compound  space group  case  method  result  experiment
HfV3Al2C2  P3m1  Mo_V center (site 3 of 3), substituted fraction x = 1/12  r2SCAN+SOC  DOS within ~0.4 eV of E_F 0.486 states/eV per atom  -
TaV2Pt  Ama2  -  DFT (PBEsol)  volume 15 Å³ per atom  -
2H-gallium monosulfide  -  Mn_Ga center, substituted fraction x = 1/16  GW (G0W0@r2SCAN)  calculated largest eigenvalue gap in the neighborhood of the Fermi level 1.139 eV; calculated electronic gap between occupied and empty levels 0.783 eV  undoped GaS (P63/mmc): band gap = 2.5 eV
BaSrO2  P4/mmm  -  PBEsol+D3  elastic stiffness constant C44 42.70 GPa; Poisson's ratio ν_H in the Hill approximation 0.260; isotropic aggregate V_P 5.180 km/s; v_t (polycrystal) 2.952 km/s; Debye characteristic temperature from elastic data 367.8 K  -